Computed values

Formula; Symmetry; Theory; Elastic constant C11 [GPa]; Elastic constant C12 [GPa]; Elastic constant C13 [GPa]; Elastic constant C33 [GPa]; Elastic constant C44 [GPa]
rhombohedral I1 P1 Zn2; R3m; SevenNet-0+D3(BJ) (machine-learned potential); 63.69; 36.19; 11.40; 41.12; 0.29
trigonal Ag1 Br1 Cl1 Cu1; P3m1; PET-MAD-S 1.6+D3(BJ) (machine-learned potential); 45.02; 38.44; 42.35; 71.68; -5.31